Calculated properties

formula; symmetry; system; method; remark; result
Zr2HfS2Te2Se2; Cm, No. 8; -; HSE06+D3(BJ); -; density of states within about 0.4 eV of the Fermi level 0.114 states/eV per atom
Al2Co3Fe; P4/mmm, No. 123; Cu_Co center (8-fold site), 1 out of 12; HSEsol; doubtful: the cells may be in different spin or electronic states, so their differences needn't come from the stated change; "density of states within about 0.4 eV of the Fermi level 0.226 states/eV per atom; spin polarisation near the Fermi level 18.06 %; net spin moment of the cell 24.71 μB"
SnCuPd2; P4/mmm, No. 123; Pb_Sn center, Pb doping level: 12.5%; HSE06; -; density of states within about 0.4 eV of the Fermi level 0.320 states/eV per atom
MoTa; P4mm, No. 99; -; r2SCAN+SOC; -; density of states within about 0.4 eV of the Fermi level 0.676 states/eV per atom
Al9Mg5; R-3m, No. 166; -; LAK; -; density of states within about 0.4 eV of the Fermi level 0.384 states/eV per atom
Zn4PdPt3Ca2; C222, No. 21; Ag_Zn center (site 2 of 3), 1 out of 12; PBEsol; doubtful: it relaxed to a cell whose proportions differ from the given one's by over 8%; density of states within about 0.4 eV of the Fermi level 0.290 states/eV per atom
Ag4GeSb3Te8; R-3m, No. 166; Se_Te center (next to 3 Ag and 3 Sb), Se doping level: 12.5%; OFR2; -; density of states within about 0.4 eV of the Fermi level 0.288 states/eV per atom
Sr2Rh5Zn5; Pmmm; neutral Sr vacancy (next to 12 Rh and 6 Zn), 24-atom cell; r2SCAN; -; density of states within about 0.4 eV of the Fermi level 0.667 states/eV per atom